Simulation summary

Chevrel-phase AgMo6S8 was studied in r²SCAN, where its lattice parameter a (hexagonal setting) equals 9.380 Å and its c-axis length of the hexagonal unit cell equals 10.820 Å. Within DFT-LDA, a rutile TiO2 supercell (8 formula units) with 1 Dy substituting for Ti and 1 F for O (lowest-energy config. found, stress = 0, SG Cm, ideal rutile axes, a ≤ b) (remark: not checked against measurements; its symmetry isn't settled) is found to have a unit cell parameter a of 4.637 Å, a b of 4.637 Å, a c-axis lattice constant of 2.997 Å, a cell volume divided by the number of formula units of 32.20 Å3 and a maximum angular distortion of the unit cell from 90° of 2.5 degrees. Within r²SCAN, CaPb [P4/mmm, No. 123] (remark: the lattice has imaginary phonons at 295 K in one or more functionals) is found to have a unit-cell parameter a of 3.580 Å and a c-axis lattice parameter of 4.595 Å. Within DFT-LDA, zinc blende Zn0.67Mg0.33O with uncompensated vacancies on 6.25% of the O sites (zero pressure, one Zn32Mg16O45 SQS) (remark: not checked against measurements) is found to have an a lattice parameter of 4.453 Å. Within r²SCAN, layered hexagonal phase of Al0.75Sc0.25N with a boron cation fraction of 2.08%, constrained to stay flat (zero pressure, one Al35Sc12BN48 SQS) (remark: not checked against measurements) is found to have an a lattice parameter of 3.375 Å and a c-axis lattice parameter of 4.290 Å. layered hexagonal phase of Al0.75Sc0.25N with a lanthanum cation fraction of 8.33%, constrained to stay flat (in-plane lattice fixed to that of wurtzite (0001) at -2% biaxial strain, one Al32Sc12La4N48 special quasirandom structure) was studied in DFT-LDA (remark: not checked against measurements), where its a lattice parameter equals 3.206 Å and its c-axis lattice parameter equals 4.645 Å. Ni2ZnGe [Fm-3m] was studied in r²SCAN, where its unit-cell parameter a equals 5.736 Å. Within GGA-PBEsol, charge-compensated Al/Sc co-doped polar orthorhombic ZrO2 (Pca2_1) with Al on 3.12% and Sc on 3.12% of cation sites and vacancies on 1.56% of O sites (zero pressure, one Zr30AlScO63 SQS) (remark: not checked against measurements) is found to have an a lattice parameter of 5.239 Å, a lattice parameter b of 5.040 Å and a c-axis lattice parameter of 5.067 Å. the Sr2TiO4 member of the Ruddlesden-Popper homologous series (epitaxial (001) film at -2% misfit strain, I4/mmm symmetry, axes referred to the undistorted Ruddlesden-Popper cell, a ≤ b) was studied in GGA-PBEsol (remark: not checked against measurements), where its unit cell parameter a equals 3.795 Å, its b equals 3.795 Å, its c-axis lattice constant equals 12.670 Å, its cell volume divided by the number of formula units equals 91.22 Å3 and its mean bridging-anion bond angle between neighbouring octahedra equals 180.0 degrees. Within r²SCAN+rVV10, polar orthorhombic (Pca21) HfO2 with Ce on 6.25% of the cation sites ((111) film at +3% biaxial strain, one quasi-random Hf30Ce2O64 cell) (remark: not checked against measurements) is found to have an a lattice parameter of 5.324 Å, a lattice parameter b of 5.116 Å and a c-axis lattice parameter of 5.123 Å. wurtzite AlN doped with Zr (12.5% of cation sites), charge-compensated by cation vacancies (4.17% of cation sites) (zero pressure, one Al40Zr6N48 SQS) was studied in r²SCAN (remark: not checked against measurements), where its a lattice parameter equals 3.187 Å and its c-axis lattice parameter equals 4.978 Å. Within GGA-PBEsol, wurtzite-type AlN with magnesium substituted on 8.33% and titanium on 8.33% of the cation sites ((0001) film, 0% biaxial strain, one Al40Mg4Ti4N48 SQS) (remark: not checked against measurements) is found to have an a lattice parameter of 3.156 Å and a c-axis lattice parameter of 4.983 Å. Within GGA-PBEsol, orthorhombic Pca2_1 Hf0.5Zr0.5O2:Al (6.25% of cation sites) with compensating vacancies on 1.56% and additional uncompensated vacancies on 3.12% of the O sites (zero pressure, one Hf15Zr15Al2O61 SQS) (remark: not checked against measurements) is found to have an a lattice parameter of 5.207 Å, a lattice parameter b of 5.006 Å and a c-axis lattice parameter of 5.026 Å. polar orthorhombic (Pca21) HfO2 with La on 6.25% of the cation sites and compensating vacancies on 1.56% of the O sites ((111) film at +1% biaxial strain, one quasi-random Hf30La2O63 cell) was studied in DFT-LDA (remark: not checked against measurements), where its a lattice parameter equals 5.229 Å, its lattice parameter b equals 5.024 Å and its c-axis lattice parameter equals 5.062 Å. wurtzite-type AlN with calcium substituted on 4.17% and tin on 4.17% of the cation sites (zero pressure, one Al44Ca2Sn2N48 SQS) was studied in DFT-LDA (remark: not checked against measurements), where its a lattice parameter equals 3.130 Å and its c-axis lattice parameter equals 4.998 Å. wurtzite-type AlN with magnesium substituted on 37.5% and molybdenum on 12.5% of the cation sites (zero pressure, one Al24Mg18Mo6N48 SQS) was studied in DFT-LDA (remark: not checked against measurements; an electronic state is unsure), where its a lattice parameter equals 3.253 Å and its c-axis lattice parameter equals 4.912 Å.